Simulation summary

| Compound | System | Theory | Remark | Segregation energy from a substitutional site in bulk Cu (negative if bound) (most stable site) [eV] |
|---|---|---|---|---|
| Ag at the Σ3 (111)[1-10] symmetric tilt grain boundary in fcc Cu | one solute atom per 0.66 nm² | DFT-r2SCAN | this method missed its lab check | 0.00 |